Computed values

ScInAlN3 (P3m1) was studied in PBEsol, where its V/N equals 10.7 Å³/atom.
Within r2SCAN, MgCd₂Hg₃S₆ (Cm) is found to have a V/N of 25.2 Å³/atom.
GeSi₃ (Cmcm) was studied in SevenNet-0 (machine-learned potential), where its V/N equals 21.1 Å³/atom.
Within MACE-MPA-0+D3(BJ) (machine-learned potential), Sc3InGa2N6 (C2/m) is found to have a V/N of 11.0 Å³/atom.
Within r2SCAN, RbTlSnF6 (P3m1) is found to have a V/N of 16.8 Å³/atom.
Within SevenNet-0 (machine-learned potential), Sc₂Sb₂Se₃Te₃ (Pm) is found to have a V/N of 32.3 Å³/atom.
Within EAM (force field), Pt7Au (Fm-3m) is found to have a V/N of 15.3 Å³/atom.
Within PBE, Sr2ZrTiO6 (P4/mmm) is found to have a V/N of 13.4 Å³/atom.
Within PET-MAD-S 1.6 (machine-learned potential), Ta₂NbN₃ (P6̄2c) is found to have a V/N of 11.5 Å³/atom.
Within PBE, GaAl₃N₄ (Cm) is found to have a V/N of 10.9 Å³/atom.
Within MACE-MPA-0 (machine-learned potential), WMo₄ (Fmmm) is found to have a V/N of 15.7 Å³/atom.
Within MACE-MPA-0 (machine-learned potential), NaLiNb₂O₆ (R3m) is found to have a V/N of 13.1 Å³/atom.
CoRuCu₂Al₈ (I4/mmm) was studied in PET-OMat-S (machine-learned potential), where its V/N equals 16.2 Å³/atom.
Zr₂S₃O (Pmc2₁) was studied in PBEsol, where its V/N equals 15.5 Å³/atom.
WTi3Se5Te3 (P3m1) was studied in rVV10, where its V/N equals 24.3 Å³/atom.
Within PBE, NiCu₆ (C2/m) is found to have a V/N of 11.8 Å³/atom.